Simulation summary

According to transition-state theory on HSE06-D3(BJ)//r²SCAN+rVV10, the reaction H2(g) + Cl* → H* + HCl(g) (exchange with a surface group; the two bonds swap partners) at a surface Si atom that is rebonded to a step on stepped Si(001)-2x1:Cl surface, SB steps, rebonded edge structure (4.73 nm² surface cell) (remark: not checked against measurements) has a log10 of the reaction rate per free site in s⁻¹ from the gas at 1 Torr and 400 °C of -10.1, a log10 of the reaction rate per free site in s⁻¹ from the gas at 1 Torr and 600 °C of -6.8, a log10 of the reaction rate per free site in s⁻¹ from the gas at 1 Torr and 800 °C of -4.7 and a log10 of the reaction rate per free site in s⁻¹ from the gas at 1 Torr and 1000 °C of -3.2.

According to rev-vdW-DF2//r²SCAN+rVV10, the reaction N-H* + HfCl4 → N-HfCl3* + HCl at a full inhibitor layer of butanoic acid (bound by nPrCOOH + NH2* → C4H7O2* + NH3; 4.3 per nm²) on NH2/NH-terminated amorphous Si3N4 (4.3 NH2/nm², 4.3 NH/nm²) (1.16 nm² supercell) (remark: not checked against measurements; its edge-sharing tetrahedra may be unusually reactive; one patch of a glass that a learned potential made; the slab has a lower form) has an overall reaction energy, separated reactants to separated products of 0.08 eV.

According to rev-vdW-DF2 on r²SCAN+rVV10 geometries, the reaction Si-C + HF → Si-F + H-C of one molecule with one Si-C bond in amorphous organosilica (SiCOH) with a quarter of its siloxane linkages replaced by Si-CH2-Si (represented by Si32C16O48H32) (for one 1.87 Å Si–C bond selected for low product energy, attacked Si coordinated by 2 O and 2 C, leaving C by 2 H and 2 Si, at 107°, 111° and 116° to the breaking bond) (remark: barely checked against measurements; the glass is a bond-switching model; probably about 0.2 eV too low, to judge by coupled cluster on molecules) has a TS energy (relative to the isolated molecule and bare glass) of 1.29 eV and an activation energy relative to the molecule's lowest-energy state next to the bond of 1.76 eV.

At the harmonic transition-state theory on r²SCAN+rVV10//rev-vdW-DF2 level, the conversion of adsorbed CH3N(CH)CHCN(CH3)CH3 and adsorbed oxygen into adsorbed CH3N(CH)CHCN(CH2)CH3 and adsorbed OH on Co(0001) (remark: the same calculation in rev-vdW-DF2 missed its lab check on barriers; its magnetic state may differ from rev-vdW-DF2's) shows a lg(kf/s⁻¹) at 200 °C, site-normalised, unit coverages of 1.6, a lg(kf/s⁻¹) at 300 °C, site-normalised, unit coverages of 3.6, a lg(kf/s⁻¹) at 400 °C, site-normalised, unit coverages of 5.0 and a log10 of the reverse rate coefficient in s⁻¹ per surface site at 300 °C, for unit coverages of the reacting species of 2.9.